Computed values

We ran PBEsol on ordered SrZr$_{0.25}$Ti$_{0.75}$O$_{3}$ in Pmmm (6 GPa) and found that its mean electron effective mass is 0.58 electron masses.
When diphosphorus pentaselenide in Fdd2 is calculated with LDA, the mean electron effective mass is 0.51 electron masses.
When Na$_{2}$LaYO$_{4}$ in C2/m (uniaxial ε_[100] = -3%, ε$_{⊥}$ = 0) is calculated with LDA (VWN), the mean electron effective mass is 0.47 electron masses.
We ran PBEsol on ilmenite-type manganese metagermanate in R-3 and found that its mean electron effective mass is 0.31 electron masses.
When PbAl2TiO6 in R32 is calculated with PBEsol (remark: doubtful), the mean electron effective mass is 1.92 electron masses.
We ran PBE on PbB$_{2}$GeO$_{6}$ in R-3 and found that its mean electron effective mass is 0.54 electron masses.
We ran PBE on Zr$_{3}$Ge$_{3}$N$_{8}$ in Imm2 and found that its mean electron effective mass is 0.26 electron masses.
We ran PBE on ScGa$_{2}$AlO$_{6}$ in R3 ([11-20], [1-100] shear strain component = +3.6%) and found that its mean electron effective mass is 0.37 electron masses.
When cubic perovskite lead metastannate is calculated with revPBE, the mean electron effective mass is 0.23 electron masses.
When ordered Sn$_{0.25}$Ge$_{0.75}$O$_{2}$ in P2 (uniaxial [001] strain of +2%) is calculated with r²SCAN, the mean electron effective mass is 0.21 electron masses.
When SrAl$_{2}$B$_{2}$S$_{7}$ in R32 is calculated with PW91, the mean electron effective mass is 0.94 electron masses.
When ZnCd$_{2}$Se$_{2}$Te in P3m1 is calculated with PBE+D3, the mean electron effective mass is 0.06 electron masses.
When ScInGaN$_{3}$ in P3m1 (-1.6% (10-10) biaxial strain) is calculated with PBE (remark: doubtful), the mean electron effective mass is 0.18 electron masses.
We ran r²SCAN on Mg2Zn3O5 in Cm (-2.4% biaxial strain in the (001) plane) and found that its mean electron effective mass is 0.28 electron masses.
We ran PBE+D3(BJ) on ordered MoS$_{0.25}$Se$_{1.75}$ in Cm (uniaxial [010] strain of -1.6%) (remark: doubtful) and found that its mean electron effective mass is 0.52 electron masses.
When ordered Zn$_{0.75}$Cd$_{0.25}$Te in P6$_{3}$mc is calculated with r²SCAN, the mean electron effective mass is 0.11 electron masses.
As measured, unstrained TiO2 (anatase, I41/amd) has an electron mass of 1 m_e (smallest effective mass, slightly oxygen-deficient). When titania in P3$_{1}$21 (uniaxial [11-20] strain of -0.5%) is calculated with mBJ, the mean electron effective mass is 1.38 electron masses.
When Cs$_{2}$AgYCl$_{6}$ in Fm-3m (lattice parameters set to Cs$_{2}$NaYCl$_{6}$ values) is calculated with LDA, the mean electron effective mass is 0.36 electron masses.
We ran PBE on double perovskite LiLa$_{2}$RuO$_{6}$ (-2.25% (010) biaxial strain) and found that its mean electron effective mass is 1.57 electron masses.
When Li$_{2}$TaAsO$_{6}$ in R3 is calculated with PBEsol, the mean electron effective mass is 0.72 electron masses.
When ordered AlP$_{0.2}$As$_{0.4}$Sb$_{0.4}$ in Cm (lattice parameters set to Ga$_{5}$PAs$_{2}$Sb$_{2}$ values) is calculated with PBE, the mean electron effective mass is 0.37 electron masses.
When InGaO3 in R32 is calculated with PBEsol, the mean electron effective mass is 0.18 electron masses.
We ran optB88-vdW on NaAuC2N2 in R-3 (at 5 GPa) and found that its mean electron effective mass is 0.10 electron masses.
When Li$_{2}$BiAsF$_{12}$ in P-1 (uniaxial [001] strain of +0.5%) is calculated with vdW-DF (remark: doubtful), the mean electron effective mass is 2.05 electron masses.
When scandium mononitride in P6$_{3}$/mmc (+1.5% (0001) biaxial strain) is calculated with PBE, the mean electron effective mass is 0.37 electron masses.
We ran PBEsol on magnesium metavanadate in C2/m (4 GPa) (remark: doubtful) and found that its mean electron effective mass is 1.54 electron masses.
When Cu$_{8}$O$_{2}$SeS in F-43m (-3% (001) biaxial strain) is calculated with PBEsol, the mean electron effective mass is 0.19 electron masses.
We ran PBE on Si5GeN8 in Pm (+3% biaxial strain in the (001) plane, other dimensions held) and found that its mean electron effective mass is 0.41 electron masses.
When HfZr2O6 in Immm (at 16 GPa) is calculated with PBEsol, the mean electron effective mass is 0.73 electron masses.
We ran PBEsol on ordered Ga$_{0.5}$In$_{0.5}$N in R-3m and found that its mean electron effective mass is 0.31 electron masses.
When La$_{3}$Ti$_{2}$N$_{3}$O$_{4}$ in I-4m2 (uniaxial [110] strain of -1%) is calculated with PBE, the mean electron effective mass is 0.47 electron masses.
When ordered Cd$_{0.75}$Zn$_{0.25}$S in Cm (uniaxial [100] strain of -2.4%) is calculated with optB88-vdW, the mean electron effective mass is 0.13 electron masses.